DFT results

Q: What does optB88-vdW give for Sc₆Al₂N (space group No. 225)?
A: The density of electronic states g(E) within roughly 0.4 eV on either side of the Fermi level is 0.852 states/eV per atom.